| Crystal | Space group | Functional | Result |
|---|---|---|---|
| orthorhombic lanthanum nickel germanide LaNiGe2 | Cmcm, No. 63 | r2SCAN meta-GGA | crystallographic density Dx 7.36 g/cm^3; energy above the lowest-energy combination of other phases -47 meV atom⁻¹; E_coh per atom 4.90 eV atom⁻¹; density of states at the Fermi energy 0.45 per eV per atom |
| GdIn3Ga8F36 | P-3m1 | PBE0 | ΔHf -2.87 eV atom⁻¹ |